Task: estimate the DFT-HSE06 result for a V_Mo substitution paired with a neighbouring S vacancy in unsupported monolayer 2H-MoS2 (remark: a hybrid suits the metal reservoir poorly; not checked against measurements).
Answer: formation energy when neutral (from bcc V, bcc Mo and α-S) 2.76 eV

Task: estimate the DFT-HSE06 result for substitutional V at the W site in freestanding monolayer 2H-WS2 under 4% biaxial tensile strain (remark: a hybrid suits the metal reservoir poorly; a lower bound, as the guest's own compounds aren't counted; not checked against measurements).
Answer: ΔEf, neutral charge state, W-rich, V supplied by bcc V -0.26 eV and ΔEf, neutral charge state, S-rich, V supplied by bcc V -2.84 eV